First-principles data

1. Si-I, zinc–hydrogen complex (Zn_Si–H_i), charge 0, spin 1/2, about C1 symmetry, nucleus: Si with 4 Si at 2.36 to 2.37 Å, 6.01 Å from the atom with the most spin: DD-PBE0 on HSE06 geometries (remark: probably depends on the cell's size) atomic spin population (Voronoi partitioning) 0.030 electrons
2. 4H-SiC, phosphorus–hydrogen complex (P_Si–H_i), 4H polytype, charge +1, spin 1/2, on the hexagonal site of Si, about C3v symmetry, nucleus: P with 1 H at 1.75 Å and 3 C at 1.77 Å, part of the defect and with the most spin: r²SCAN on HSE06 geometries (remark: this charge is never the stable one) atomic spin population (Voronoi partitioning) 0.405 electrons